First-principles data

Within r2SCAN, tetragonal AuGaI₄ (#82) (on the lattice of AgGaI4) is found to have a theoretical E_g^dir of 2.269 eV.

orthorhombic Sc₂ZrN₃ (#71) was studied in PBEsol, where its bulk modulus K equals 233 GPa.

Within PET-OMat-S (machine-learned potential), Ti2CoPtNi2Zn2 (C222) is found to have a speed of sound (shear waves, polycrystal) of 2.572 km/s and a θ_D from the mean sound velocity of 364.0 K.

Within PET-OMat-S (machine-learned potential), monoclinic ordered C₂Si₀.₅Ge₂.₅ (#8) is found to have a bulk modulus K of 124 GPa.

Within LDA, monoclinic ordered PbSnSe₀.₅S₀.₅Te (#6) (remark: without LO-TO splitting) is found to have a highest-frequency Γ mode without LO–TO splitting of 166 cm^-1.

Within LDA (VWN), tetragonal IrRhPt₁₀ (#139) (at 1.5 GPa) is found to have a density of states within about 0.4 eV of the Fermi energy of 1.475 states/eV per atom.

tetragonal LiAgGa₂S₄ (#121) (+2.4% biaxial strain in the (001) plane) was studied in evGW0@r2SCAN, where its theoretical E_g^dir equals 2.833 eV.

Within PBEsol, SnGe4 (R3m) (at 3 GPa) (remark: without LO-TO splitting) is found to have a highest-frequency Γ mode without LO–TO splitting of 287 cm^-1.

Within HSE06, tetragonal NiAgIn₄ (#123) (at 1.5 GPa) is found to have an average volume per atom of 21 Å³/atom.

rhombohedral InGa₃AsBi₃ (#160) (on the lattice of InGa3AsSb3) was studied in PBEsol, where its density of states within about 0.2 eV of the Fermi energy equals 0.114 states/eV per atom.

Within MS1, Ti3MoCo2 (Fmm2) is found to have a density of states within about 0.2 eV of the Fermi energy of 1.233 states/eV per atom.

Within HISS, tetragonal MgScSi₂ (#123) is found to have a bulk modulus K of 87 GPa.

Within r2SCAN, spinel CdRh₂O₄ is found to have a min. optical phonon freq. at Γ (imag. as negative) of 121.9 cm^-1, a mean phonon thermal conductivity κ_ph at a temperature of 300 K of 24.11 W m-1 K-1 and an average lattice thermal conductivity of the isotopically pure crystal at 300 K of 24.41 W m-1 K-1.

WAu3 (Pmmm) was studied in PET-OMAD-S (machine-learned potential), where its formation energy per atom equals 0.3 eV/atom.

monoclinic BaO₄ (#15) was studied in LDA, where its average volume per atom equals 13 Å³/atom.

P2O2Se (I4/mmm) was studied in SevenNet-0 (machine-learned potential) (remark: without LO-TO splitting), where its highest-frequency Γ mode without LO–TO splitting equals 465 cm^-1.

Within MACE-MPA-0 (machine-learned potential), Ba2NiCu (Amm2) (remark: doubtful: it relaxed to a cell whose proportions differ from the given one's by over 8%) is found to have an average volume per atom of 34 Å³/atom.

Within GFN1-xTB (tight binding), trigonal ordered Ga₀.₂₅Al₀.₇₅As₀.₇₅Sb₀.₂₅ (#156) (+1.2% biaxial strain in the (0001) plane) is found to have a ΔE vs. the undeformed cell of 2.619 meV per atom and a direction-averaged in-plane stress σ_ip (positive for tension) of 1.478 GPa.

hexagonal WMoCrC₃ (#174) was studied in revTPSS (remark: doubtful: it includes the strain energy of another functional's geometry), where its formation energy per atom equals -0.2 eV/atom.

Within r2SCAN, monoclinic TaSb₄ (#15) (on the lattice of VSb4) (remark: doubtful: it relaxed to a cell whose proportions differ from the given one's by over 8%) is found to have a min. optical phonon freq. at Γ (imag. as negative) of 38.68 cm^-1.

trigonal Co₃PtNi₂ (#156) was studied in PBEsol, where its min. optical phonon freq. at Γ (imag. as negative) equals 65.58 cm^-1.

CdAg (I41/amd) was studied in r2SCAN (remark: doubtful), where its Fermi-surface average of v_F equals 13.45 10⁵ m/s.

tetragonal CoPt₅ (#123) was studied in LDA (remark: doubtful: it includes the strain energy of another functional's geometry), where its formation energy per atom equals 0.0 eV/atom.

Within HSE03+SOC, monoclinic ordered Sc₂Se₁.₅S₀.₅Te (#5) (-2% biaxial strain in the (010) plane) is found to have an average volume per atom of 26 Å³/atom.

monoclinic ordered Si₀.₅Ge₀.₅O₂ (#9) (+1.6% biaxial strain in the (001) plane) was studied in r2SCAN-L, where its ΔE vs. the undeformed cell equals 0.871 meV per atom and its direction-averaged in-plane stress σ_ip (positive for tension) equals 1.353 GPa.

Within r2SCAN-L, HfTi2CN (Imm2) is found to have a theoretical bandgap of 0.0 eV.

monoclinic Co₂Pt₂Al (#12) was studied in LDA (VWN), where its density of states within about 0.2 eV of the Fermi energy equals 0.977 states/eV per atom, its DOS spin polarization near E_F equals -49.18 % and its largest on-site spin moment equals 1.438 μ_B.

Within PBEsol, orthorhombic AgZn₂AlSe₂S₂ (#42) is found to have a ⟨ε_∞⟩ of 6.826 and an isotropically averaged refractive index n(λ → ∞) of 2.613.

Within LDA, trigonal ordered Sc₀.₂₅In₀.₃₇₅Ga₀.₃₇₅N (#156) is found to have an electron effective mass of 0.16 m_e.

Rb2MnI4 (I4/mmm) was studied in r2SCAN, where its formation energy per atom equals -1.5 eV/atom.

tetragonal Sr₄PbTe₅ (#87) was studied in LDA, where its formation energy per atom equals -1.5 eV/atom.

Within optB88-vdW, Sc4BiSb3Se4 (I4mm) is found to have a density of states within about 0.4 eV of the Fermi energy of 0.484 states/eV per atom.